Simulation summary

BEEF-vdW run on Fe3As (P63/mmc), (0001) surface, 4.2 Å film finished: work function = 4.65 eV